Computed values

crystal  method  elastic modulus C33 [GPa]  elastic modulus C44 [GPa]  elastic modulus C66 [GPa]  expt.
portlandite hydrated lime  PBE0  28.2  8.8  35.8  C33 33.6 GPa (portlandite, single crystal, Brillouin spectroscopy), C44 12 GPa (portlandite, single crystal, Brillouin spectroscopy), C66 35 GPa (portlandite, single crystal, Brillouin spectroscopy)